Calculated properties

- bare Cu(111) slab, inhibitor layer of benzaldehyde (bound by benzaldehyde → C7H5O* + ½ H2), supercell area of 1.48 nm²: rev-vdW-DF2//r2SCAN+rVV10 (remark: r2SCAN+rVV10 missed its lab check on layers' densities and losses; the full layer is unfavourable at 200 °C and 100 Pa; this layer may not form) differential reaction energy per molecule between coverages of 4 and 4.7 nm⁻² 0.32 eV, differential reaction energy per molecule between coverages of 4.7 and 5.4 nm⁻² 2.01 eV
- unmodified HfO₂(-111) in the monoclinic phase, ordered monolayer of the thiol C11H24S (R-SH → RS* + H*, R = undecyl, H* on a surface anion): optB88-vdW on rev-vdW-DF2 geometries (remark: not checked against measurements; a small difference, which magnifies errors; at one density or more, protons moved, so the layer isn't quite the equation's product) incremental reaction energy per added molecule (2.29 → 4.58 nm⁻², negative if exothermic) -2.1 eV
- bare Mo(110) slab, inhibitor layer of butyl(dimethylamino)dimethylsilane (bound by SiMe2(nBu)(NMe2) → SiC8H20N* + ½ H2), supercell area of 1.54 nm²: RPBE//r2SCAN+rVV10 (remark: r2SCAN+rVV10 missed its lab check on layers' densities and losses) differential reaction energy per molecule between coverages of 0 and 0.7 nm⁻² 0.48 eV, differential reaction energy per molecule between coverages of 0.7 and 1.3 nm⁻² 0.88 eV, differential reaction energy per molecule between coverages of 1.3 and 2 nm⁻² 1.73 eV
- α-quartz SiO2(0001) with 9.7 geminal silanols per nm², ordered monolayer of the aminosilane C10H17NSi (O-H* + R-SiMe2(NMe2) → O-SiMe2R* + HNMe2, R = phenyl): BEEF-vdW on rev-vdW-DF2 geometries (remark: not checked against measurements; a small difference, which magnifies errors; at one density or more, includes a rearrangement of the surface) incremental reaction energy per added molecule (2.44 → 3.25 nm⁻², negative if exothermic) 2.4 eV